Simulation summary

CaYAgS3 [C2/m] | r²SCAN (remark: doubtful) | hole mass (harmonic mean over directions) 0.490 m_e
Cs₂RbNbSe₃Te [Cm, No. 8] | vdW-DF3-opt2 | hole mass (harmonic mean over directions) 1.871 m_e | energy of mixing from Rb3NbSe3Te and Cs3NbSe3Te in the R3m structure 2.445 meV/atom
Rb₂K₂Na₄SeS₃ [I4mm, No. 107] | r2SCAN+D4 (remark: doubtful) | hole mass (harmonic mean over directions) 1.484 m_e
K₄Na₂Li₂Te₃Se [Fmm2, No. 42] | r2SCAN+D4 (remark: doubtful) | hole mass (harmonic mean over directions) 0.814 m_e
Mg3CdZn2Se6 [P3m1] | PBEsol | hole mass (harmonic mean over directions) 0.408 m_e | shear modulus (Hill average) 17.44 GPa | Young's modulus (Hill average) 47.11 GPa | elastic constant C11 76.44 GPa | elastic constant C12 42.13 GPa
BaB₂ZrS₃O₃ [P1, No. 1] | r2SCAN+rVV10 (remark: doubtful) | hole mass (harmonic mean over directions) 3.105 m_e
CsInCl₂ [R3̄m, No. 166] | PBEsol (remark: doubtful) | hole mass (harmonic mean over directions) 1.530 m_e
Cd3Be2S4Se [R3m] | mBJ | hole mass (harmonic mean over directions) 0.557 m_e